Calculated properties

formula & space group & functional & remark & Pd2P–Pd2Bi mixing energy (Cmc21 endmembers as reference) [meV per atom] \\
\hline
Pd4BiP & Cm, monoclinic & DFT (r2SCAN) & doubtful: the cell and its end members may not have kept one structure & 7.931 \\